Simulation summary

Rh in Fm3̄m, No. 225, lanthanum replacing rhodium at the intrinsic stacking fault on the (111) plane by r2SCAN (remark: not checked against measurements) → segregation energy at the site closest to the fault plane (negative = bound) -0.265 eV
AlAs in F4̄3m, No. 216, phosphorus replacing arsenic at the intrinsic stacking fault on the (111) plane, q = 0 by r2SCAN (remark: not checked against measurements) → segregation energy at the site closest to the fault plane (negative = bound) 0.005 eV, segregation energy at the lowest-energy site near the fault (negative = bound) 0.001 eV, Δγ per 1% of sites (dilute random solution estimate) -0.1 mJ/m²
Os in P6₃/mmc, No. 194, substitutional Cd solute on the Os site at the (0001) deformation fault (I2) by PBEsol on r2SCAN geometries (remark: not checked against measurements; the reference site may not be converged) → segregation energy at the site closest to the fault plane (negative = bound) -0.877 eV
Ge in Fd3̄m, No. 227, indium replacing germanium at the intrinsic stacking fault on the (111) plane, q = 0, including its carrier, as in heavily doped material by HSE06 on r2SCAN geometries (VASP) (remark: not checked against measurements; the cell has little or no gap) → segregation energy at the site closest to the fault plane (negative = bound) -0.106 eV
AlRh in Pm3̄m, No. 221, Cr_Rh at the (110) APB, R = 1/2[11̄1], after in-plane sliding away from the ideal structure by r2SCAN (remark: not checked against measurements) → segregation energy at the site closest to the fault plane (negative = bound) -0.332 eV
SiC in P6₃mc, No. 186, indium occupying the silicon site at a single Shockley fault with (4,2) stacking on the (0001) plane, 6H polytype, Zhdanov symbol read towards the Si-terminated face, charge state q = -1 by PBEsol on r2SCAN geometries (remark: not checked against measurements) → dopant segregation energy at the site closest to the fault plane, taken from the side of the polar fault with the lower dopant energy, negative values meaning segregation is favored 0.019 eV, dopant segregation energy at the most favorable site near the fault, taken from the side of the polar fault with the lower dopant energy, negative values meaning segregation is favored -0.043 eV
ZnO in P6₃mc, No. 186, O-site As at an IDB* on the (101̄0) plane, q = -1 by HSE06 on r2SCAN geometries (remark: not checked against measurements) → segregation energy at the site closest to the fault plane (negative = bound) 0.096 eV, segregation energy at the lowest-energy site near the fault (negative = bound) -0.022 eV
W in Im3̄m, No. 229, Ti replacing W at the peak of the γ-surface path for a 1/2[11̄1] displacement on (110) by RPBE on r2SCAN geometries (remark: not checked against measurements) → segregation energy at the site closest to the fault plane (negative = bound) 0.023 eV
Pt in Fm-3m, Ta on Pt's site at the intrinsic stacking fault on (111) by r2SCAN (remark: not checked against measurements) → segregation energy at the site closest to the fault plane (negative = bound) -0.077 eV, segregation energy at the lowest-energy site near the fault (negative = bound) -0.079 eV
Cu in Fm3̄m, No. 225, gold replacing copper at the intrinsic stacking fault on the (111) plane by PBEsol on r2SCAN geometries (remark: not checked against measurements) → segregation energy at the site closest to the fault plane (negative = bound) -0.013 eV
BP in F4̄3m, No. 216, sulfur on a phosphorus site at a coherent twin boundary (CTB) on (111), rotational twin, charge state +1 by r2SCAN (VASP) (remark: not checked against measurements; uncertain by about 0.005 eV from the potential step across the fault) → dopant segregation energy at the site closest to the fault plane, taken from the side of the polar fault with the lower dopant energy, negative values meaning segregation is favored 0.050 eV, dopant segregation energy at the most favorable site near the fault, taken from the side of the polar fault with the lower dopant energy, negative values meaning segregation is favored -0.003 eV
AlRu in Pm3̄m, No. 221, tantalum replacing ruthenium at the fault corresponding to the peak of the [001](110) GSFE curve by RPBE on r2SCAN geometries (remark: not checked against measurements; the straight path's top, though a path that relaxes sideways is lower) → segregation energy at the site closest to the fault plane (negative = bound) -0.060 eV, segregation energy at the lowest-energy site near the fault (negative = bound) -0.110 eV
GaN in P6₃mc, No. 186, Sn substituting for N at a prismatic stacking fault (PSF) on (112̄0), R = 1/2[11̄01], q = -1 by HSE06 on r2SCAN geometries (remark: not checked against measurements) → segregation energy at the site closest to the fault plane (negative = bound) -1.331 eV
Au in Fm3̄m, No. 225, selenium replacing gold at the intrinsic stacking fault on the (111) plane by RPBE on rescaled r2SCAN geometries (VASP) (remark: not checked against measurements) → segregation energy at the site closest to the fault plane (negative = bound) -0.082 eV
CdTe in F4̄3m, No. 216, chlorine on a tellurium site at a coherent twin boundary (CTB) on (111), rotational twin, charge state +1 by r2SCAN (remark: not checked against measurements) → dopant segregation energy at the site closest to the fault plane, taken from the side of the polar fault with the lower dopant energy, negative values meaning segregation is favored -0.013 eV
Ru in P6₃/mmc, No. 194, manganese on a ruthenium site at an I1-type (0001) stacking fault by RPBE on r2SCAN geometries (remark: not checked against measurements) → segregation energy at the site closest to the fault plane (negative = bound) -0.093 eV
Mo in Im-3m, Zr on Mo's site at the top of the slip by 1/2[11-1] on (112) by RPBE on r2SCAN geometries (remark: not checked against measurements) → segregation energy at the site closest to the fault plane (negative = bound) -0.278 eV
Al in Fm3̄m, No. 225, manganese on an aluminum site at a coherent twin boundary (CTB) on (111) by RPBE on r2SCAN geometries (remark: not checked against measurements; the reference site may not be converged) → segregation energy at the site closest to the fault plane (negative = bound) 0.022 eV, segregation energy at the lowest-energy site near the fault (negative = bound) 0.020 eV
InAs in F4̄3m, No. 216, silicon replacing arsenic at the intrinsic stacking fault on the (111) plane, q = -1 by r2SCAN (VASP) (remark: not checked against measurements; uncertain by about 0.005 eV from the potential step across the fault) → dopant segregation energy at the site closest to the fault plane, taken from the side of the polar fault with the lower dopant energy, negative values meaning segregation is favored 0.031 eV, dopant segregation energy at the most favorable site near the fault, taken from the side of the polar fault with the lower dopant energy, negative values meaning segregation is favored 0.008 eV
AlNi in Pm3̄m, No. 221, Co_Ni at the (112) APB, rigid-body shift (1/2)[111̄] by r2SCAN (remark: not checked against measurements) → segregation energy at the site closest to the fault plane (negative = bound) 0.178 eV, segregation energy at the lowest-energy site near the fault (negative = bound) -0.013 eV
InN in P6₃mc, No. 186, Na_i at the I2 fault lying in the (0001) plane, q = +1 by HSE06 on r2SCAN geometries (remark: not checked against measurements) → minimum segregation energy over sites in the planar fault, for the side of the polar fault on which the defect has the lower energy, negative if bound to the fault 0.242 eV, dopant segregation energy at the most favorable site near the fault, taken from the side of the polar fault with the lower dopant energy, negative values meaning segregation is favored -0.008 eV
GaP in F4̄3m, No. 216, Sb_P at the (110) APB, with an in-plane translation away from the ideal structure, q = 0 by PBEsol on rescaled r2SCAN geometries (VASP) (remark: not checked against measurements; the reference site may not be converged) → segregation energy at the site closest to the fault plane (negative = bound) -0.157 eV
BN in F4̄3m, No. 216, beryllium replacing boron at the intrinsic stacking fault on the (111) plane, q = -1 by PBEsol on r2SCAN geometries (remark: not checked against measurements) → dopant segregation energy at the site closest to the fault plane, taken from the side of the polar fault with the lower dopant energy, negative values meaning segregation is favored -0.048 eV
tantalum incorporated at one Si lattice site 2.7 Å beneath the IrSi(011) surface (Si-terminated), lattice constants ordered b < a < c by r2SCAN+rVV10 on rescaled rev-vdW-DF2 geometries (remark: the same calculation in rev-vdW-DF2 missed its lab check on pure metals; a whole plane shifted sideways, so it may depend on the slab's size; reference state: a whole plane shifted sideways, so it may depend on the slab's size) → impurity segregation energy, E(this site) − E(same site type 4.5 Å deep) -0.42 eV